Within r2SCAN+rVV10, ScSBr (Pmmn, orthorhombic) is found to have a volume of 25 Å³ per atom.

Within r2SCAN+U, CaFeVSb$_2$(PO$_4$)$_6$ (R3, rhombohedral) (remark: the magnetic order is undecided) is found to have a net moment of 0.1 μB per atom.

Within r²SCAN, V$_2$W$_3$Hg (P4/nmm, tetragonal) (remark: the magnetic order is undecided) is found to have a net moment of 0.0 μB per atom.

Tl2Pb4La4Ti5O21 (P4/m) was studied in r²SCAN, where its net moment equals 0.0 μB per atom.

Within HSE06, Li6LaSb2As (R3m) is found to have a theoretical least direct gap of 1.39 eV and a theoretical band gap with spin-orbit coupling of 0.49 eV.

Within r²SCAN, ScRu2Si2 (I4/mmm) is found to have a net moment of 0.0 μB per atom.

Within band alignment in G0W0 (on r2SCAN's bands), the (0001) Cs$_2$BaO$_2$ surface (R-3m, rhombohedral) is found to have an ionisation energy by G0W0 of 2.51 eV and an electron affinity by G0W0 at the most stable face of -0.12 eV.

Si$_{39}$C$_{41}$ (Pm, monoclinic) was studied in r²SCAN, where its shear modulus equals 204 GPa and its Young's modulus equals 473 GPa.

Within r²SCAN, NaNi$_2$Pt$_4$Au$_3$ (R-3m, rhombohedral) is found to have an energy of formation of -0.1 eV per atom.

Within r2SCAN, against HSE06's band edges, a N-for-O substitution (N$_{\mathrm{O}}$) in MgAl$_2$O$_4$ (P3m1, trigonal) is found to have a defect's donor level, below the conduction-band bottom of 5.62 eV.

ZrAg6Al2 (I4/mmm) was studied in PBEsol, where its volume equals 17 Å³ per atom.

Tb2MgNi2 (P4/mbm) was studied in r²SCAN, where its volume equals 20 Å³ per atom.

O as a dilute alloying solute in Sc$_8$Hf$_2$N$_9$ (R-3m, rhombohedral) was studied in r²SCAN, where its heat of solution of O on N's site equals -7.58 eV, its heat of solution of O on N's site at saturation equals -0.57 eV and its change of volume by one atom of O on N's site equals -1.5 Å³.

Mg$_2$PtO$_4$ (P4$_1$22, tetragonal) was studied in HSE06, where its theoretical least direct gap equals 3.73 eV.

CsTa2WTeSe3S2 (Cm) was studied in r²SCAN, where its bulk modulus equals 35 GPa.

Ni$_2$SiP$_3$ (R-3, rhombohedral) was studied in LDA, where its density equals 5.04 g/cm³, its energy above competing phases equals 121 meV/atom and its states at Fermi level equals 0.34 per eV per atom.

Nb$_4$N$_5$ (I4/m, tetragonal) was studied in PBEsol, where its bulk modulus equals 295 GPa.

Within r²SCAN, the (100) BaSc$_2$Te$_4$ surface (Pnma, orthorhombic) is found to have an ionization potential of 4.2 eV.

Y$_4$InN$_3$ (P6$_3$/mmc, hexagonal) was studied in r²SCAN, where its theoretical band gap equals 0.0 eV.

Within r2SCAN+rVV10, Na$_2$ZrSn$_2$O$_7$ (P-1, triclinic) is found to have a bulk modulus of 73 GPa.

Within r2SCAN+rVV10, TcZn3In8Sn4Sb16 (P-4m2) is found to have a largest atomic moment of 0.43 μB, a magnetisation of 0.01 T, a size of the spin polarisation at Fermi level of 47 % and a lead of parallel spins over the best other order of 4 meV per magnetic atom.

the (210) RhIrP surface (P4$_2$/mmc, tetragonal) was studied in r²SCAN, where its surface energy equals 2.2 J/m².

Within r2SCANh, Bi$_4$Ge$_5$O$_{14}$(BO$_3$)F (Pm, monoclinic) is found to have a volume of 15 Å³ per atom.

Within PBEsol, Ni2CuSi (I4/mmm) is found to have a volume of 11 Å³ per atom.